Computed values

TiSiGe(110) [F222], 8.5-Å-thick slab by PBE -> WF 4.0 eV